Formula  Space group  Case  Functional  Remark  Result  observed
BeCu₂GeTe₄  I4̄2m  -  rVV10  -  DOS within ~0.4 eV of EF 0.252 states/eV per atom  -
Ba-La-Ni compound BaLa₂Ni  R3m  -  HSE06 hybrid DFT  -  heat of formation -0.09 eV per atom  -
8H-ZnS  P63mc  -2.4% biaxial strain in the (10-10) plane  DFT-LDA  -  computed band gap Eg 1.89 eV  unstrained ZnS (8H, P63mc): band gap 3.83 eV
Hf-V-W compound HfV₄W  F4̄3m  keeping the TiV₄W lattice  LAK  -  DOS within ~0.2 eV of EF 1.500 states/eV per atom  -
MoRu3  P63/mmc  -  DFT (PBEsol)  -  atomic volume 13.8 Å3/atom  -
AuCOBr  Pmmn  -  rVV10  -  computed smallest direct gap 2.976 eV  -
CaIrSn  P4/nmm  -1.5% biaxial strain in the (001) plane  DFT (PBEsol)  -  computed band gap Eg 0.00 eV  -
MnFeB2  Amm2  -  MS-B86bl  -  atomic volume 8.2 Å3/atom  -
cesium thallium oxide CsTlO₂  R3̄m  -0.75% (0001) biaxial strain  r²SCAN+D3(BJ)-ATM  -  atomic volume 18.0 Å3/atom  -
tin lead silicide Sn₃Pb₃Si₂  P3m1  +0.5% (0001) biaxial strain  HSE06 hybrid DFT  -  computed band gap Eg 0.00 eV  -
scandium indium aluminum nitride Sc₃In₃AlN₇  R3m  -  MACE-MPA-0 (machine-learned potential)  -  isotropic shear modulus μ (Hill approximation) 113.3 GPa; Hill Young's modulus EH 282.3 GPa; C11 353.4 GPa; C12 121.3 GPa; C13 87.97 GPa; C33 363.9 GPa  -
TaNb2C  P63/mmc  -  DFT (PBEsol)  without LO-TO splitting  highest phonon wavenumber at q = 0 (without LO–TO splitting) 650 cm⁻¹  -
Ta-Nb-Co compound TaNbCo  Fmmm  -  DFT (PBEsol)  -  K0 228 GPa  -
Ge₁₃C  I4̄m2  -  r2SCAN meta-GGA  -  heat of formation 0.20 eV per atom  -
LuScCu₂O₂S₂  P4mm  -  HSE06 hybrid DFT  -  heat of formation -2.10 eV per atom  -
Ru-Co-Cu compound Ru₂CoCu  R3̄m  -  DFT (PBEsol)  -  K0 263 GPa  -
Ca-Al-La-Ag compound CaAlLaAg  P4mm  -  WC  doubtful: it includes the strain energy of another functional's geometry  heat of formation -0.27 eV per atom  -
RuRh3Al4  P4/mmm  -  DFT-LDA  doubtful: it includes the strain energy of another functional's geometry  heat of formation -1.01 eV per atom  -
barium strontium vanadium oxide BaSr₂V₂O₈  R3m  -  revTPSS  doubtful: the cell and its end members may not have kept one structure  mixing energy relative to Ba₃V₂O₈ and Sr₃V₂O₈ in the R3̄m structure 16.20 meV per atom  -
SnHg₄Se₄Te  I4̄m2  -  r2SCAN meta-GGA  -  heat of formation -0.20 eV per atom  -
wurtzite zinc(II) selenide  -  -  HSEsol  -  computed smallest direct gap 2.317 eV  band gap 2.8 eV (wurtzite)
zinc indium hafnium oxide ZnIn₂HfO₆  R3  -  DFT (PBEsol)  -  C13 106.5 GPa; C33 210.3 GPa; C44 45.74 GPa; Hill-averaged Poisson ratio 0.350; longitudinal sound velocity vl (polycrystalline) 5.483 km/s; polycrystalline shear wave velocity 2.633 km/s  -
V₆CN₂  P3̄1m  keeping the Ta₆CN₂ lattice  HISS+SOC  -  DOS within ~0.2 eV of EF 0.358 states/eV per atom  -
yttrium gallium telluride YGaTe₃  Cmc2₁  -  r²SCAN+D3(BJ)  without LO-TO splitting  highest phonon wavenumber at q = 0 (without LO–TO splitting) 224 cm⁻¹  -